When HF adsorbed on chlorinated m-HfO$_{2}$($\bar{1}$11) (2.3 nm⁻² terminal Cl, 6.9 nm⁻² bridging Cl) (non-dissociative adsorption, θ = 0.76 nm⁻²) is calculated with RPBE-D3//r2SCAN+rVV10 (remark: not checked against measurements; at best metastable, as a reacted form is lower in r2SCAN+rVV10), the adsorption energy, defined as E(adsorbate/surface) − E(surface) − E(free adsorbate) is -0.27 eV. We ran rev-vdW-DF2 on ZrCl$_{4}$ on NH-terminated θ-TaN(0001), a complete NH layer occupying the next N sites (non-dissociative adsorption, θ = 1.12 nm⁻²) (remark: not checked against measurements; an idealized termination) and found that its adsorption energy, defined as E(adsorbate/surface) − E(surface) − E(free adsorbate) is -1.23 eV. We ran RPBE-D3//r2SCAN+rVV10 on Si(OEt)4 adsorbed on β-Si3N4(0001) with 6.0 NH2 and 6.0 NH per nm² (non-dissociative adsorption, θ = 0.67 nm⁻²) (remark: not checked against measurements) and found that its adsorption energy, defined as E(adsorbate/surface) − E(surface) − E(free adsorbate) is -0.86 eV. We ran RPA@PBEsol//r2SCAN+rVV10 on H$_{2}$O adsorbate on a substrate-free WSe$_{2}$ monolayer (non-dissociative adsorption, θ = 0.66 nm⁻²) (remark: not checked against measurements) and found that its adsorption energy, defined as E(adsorbate/surface) − E(surface) − E(free adsorbate) is -0.07 eV. When Br2 adsorbed on Si(111), with one H on each top Si atom (coverage 0.87 per nm², intact) is calculated with r2SCAN+rVV10 (remark: not checked against measurements; at best metastable, as a reacted form is lower in r2SCAN+rVV10), the adsorption energy, defined as E(adsorbate/surface) − E(surface) − E(free adsorbate) is -0.32 eV. When OH adsorbed on the clean C54 TiSi$_{2}$(001) surface (non-dissociative adsorption, θ = 0.64 nm⁻²) is calculated with optB88-vdW (remark: not checked against measurements; the thin slab distorts; the surface is metastable, as it has a lower form), the adsorption energy, defined as E(adsorbate/surface) − E(surface) − E(free adsorbate) is -4.46 eV. When SiI3OC(CH3)(CHC(CH3)(O)) adsorbed on Si-terminated MnP-type RhSi(011) (axes b < a < c) is calculated with rev-vdW-DF2 (remark: this method missed its lab check; a lower, chelated state may have been missed), the energy of adsorption (negative = exothermic) is -2.52 eV and the ΔE$_{f}$ (references: CH$_{4}$(g), H$_{2}$O(g), SiH$_{4}$(g), HI(g), H$_{2}$(g)) is 0.39 eV. When NH$_{2}$ on the 0.25 ML fcc-O (2×2) precovered Ir(111) surface (non-dissociative adsorption, θ = 0.98 nm⁻²) is calculated with vdW-DF2 (remark: not checked against measurements), the adsorption energy, defined as E(adsorbate/surface) − E(surface) − E(free adsorbate) is -2.19 eV. When N2H4 adsorbed on W(110) is calculated with optB88-vdW//rev-vdW-DF2 (remark: the same calculation in rev-vdW-DF2 missed its lab check), the energy of adsorption (negative = exothermic) is -1.80 eV and the energy of formation from NH$_{3}$(g) and H$_{2}$(g) is 0.08 eV. We ran RPBE-D3//r2SCAN+rVV10 on H2O adsorbed on InP(100)-(2×2), ending in P dimers with one H each (coverage 0.72 per nm², intact) (remark: not checked against measurements) and found that its adsorption energy, defined as E(adsorbate/surface) − E(surface) − E(free adsorbate) is -0.35 eV. When SiMeCl3 adsorbed on fluorinated α-Al2O3(0001), with 15.3 bridging F per nm² (coverage 0.73 per nm², intact) is calculated with ωB97M-V//r2SCAN+rVV10 (remark: not checked against measurements), the adsorption energy, defined as E(adsorbate/surface) − E(surface) − E(free adsorbate) is -0.36 eV. We ran rev-vdW-DF2 on CH$_{3}$Cl/Cu(111) (remark: this method missed its lab check) and found that its energy of adsorption (negative = exothermic) is -0.32 eV and its formation energy E$_{f}$ with respect to gaseous CH$_{4}$, HCl and H$_{2}$ is 0.52 eV. We ran r2SCAN+rVV10 on a substrate-free MoS$_{2}$ monolayer with sulfur vacancies on 1/16 of its top-face S sites and adsorbed TaCl$_{5}$ (non-dissociative adsorption, θ = 0.72 nm⁻²) (remark: not checked against measurements) and found that its adsorption energy, defined as E(adsorbate/surface) − E(surface) − E(free adsorbate) is -0.57 eV. When hexafluoroacetylacetone (enol) adsorbed on bare NiAl(110) (non-dissociative adsorption, θ = 1.08 nm⁻²) is calculated with rev-vdW-DF2 (remark: the same calculation in r2SCAN+rVV10 missed its lab check), the adsorption energy, defined as E(adsorbate/surface) − E(surface) − E(free adsorbate) is -1.34 eV. When SiCl3CH3 adsorbed on Ru(0001) is calculated with rev-vdW-DF2 (remark: this method missed its lab check), the energy of adsorption (negative = exothermic) is -0.66 eV and the formation energy referenced to gas-phase CH$_{4}$, SiH$_{4}$, HCl and H$_{2}$ is -3.04 eV. When SiMe3(OMe) adsorbed on bare Cu2O(111) (non-dissociative adsorption, θ = 0.81 nm⁻²) is calculated with rev-vdW-DF2//r2SCAN+rVV10 (remark: not checked against measurements), the adsorption energy, defined as E(adsorbate/surface) − E(surface) − E(free adsorbate) is -1.01 eV.